Simulation summary

crystal, space group, functional, remark, result
TiGeTe6, "C2/m, monoclinic", HSE06, -, calculated band gap Eg 0.58 eV
CsAsS2O8, "P1, triclinic", the Bethe-Salpeter equation (on r²SCAN's bands), -, "BSE binding energy of the lowest singlet exciton 2.106 eV; first bright exciton energy above S1 329 meV; total oscillator strength of the lowest bright exciton 0.26 per nm³; f_osc (first bright exciton, optimal polarization) 0.8 per nm³; singlet–triplet exchange splitting of the lowest exciton 658.8 meV"
MgInAlS4, "I-4, tetragonal", r2SCAN, -, density 2.90 g/cm3; energy above the convex hull of competing phases 1 meV per atom
LiNi4O5, I4/m, "PET-OMat, Reuss's bound at 300 K, on a structure that the potential relaxed and DFT didn't", -, bulk modulus in the Reuss approximation at 300 K computed with a machine-learned force field 139.4 GPa
ScNiAs, F-43m, r²SCAN+rVV10, without LO-TO splitting, top zone-centre optical mode 272 1/cm
Y3In5, Cmcm, r2SCAN, -, density 6.77 g/cm3; energy above the convex hull of competing phases -28 meV per atom; E_coh per atom 3.66 eV atom⁻¹; density of states at the Fermi level 0.48 per eV per atom
KCu2NbS4, "P2, monoclinic", r²SCAN+rVV10, without LO-TO splitting, top zone-centre optical mode 439 1/cm
MnPd2Te, Fm-3m, r2SCAN, -, maximum on-site magnetic moment 4.32 μB; saturation magnetization 0.00 T; magnitude of the spin polarisation of the Fermi-level density of states 0.0 %; energetic preference for ferromagnetism over the lowest-lying alternative ordering -40 meV per magnetic atom
K2PtBr4, P4/mmm, HSE06, -, calculated band gap Eg 2.75 eV
Lu2NBr2, "R-3m, rhombohedral", "r²SCAN, from the Fermi surface", -, average plasma frequency ωp 3.37 eV
Tl2I3Br, "I4mm, tetragonal", r2SCAN, without LO-TO splitting, top zone-centre optical mode 167 1/cm
RbIrPbH6, "F-43m, cubic", PBEsol, -, E_form -0.15 eV atom⁻¹
NaLiZnCl4, "Pna21, orthorhombic", "r²SCAN, of the electrons alone, at long wavelengths", -, optical birefringence 0.016; optical refractive index 1.577
PSCl, "Ama2, orthorhombic", HSE06, -, calculated minimum vertical gap between the valence and conduction bands 3.59 eV
1T-Ta2CS2, -, r²SCAN+rVV10, -, density 9.08 g/cm3; E_coh per atom 7.19 eV atom⁻¹; density of states at the Fermi level 0.26 per eV per atom
Hg3In2Se6, "C2, monoclinic", r²SCAN with spin-orbit coupling, -, "Rashba parameter at the conduction band minimum (r2SCAN) 0.22 eV Å; Rashba parameter at the VBM (r2SCAN) 0.06 eV Å; ΔE_valley (VBM, r2SCAN) 0.000 meV"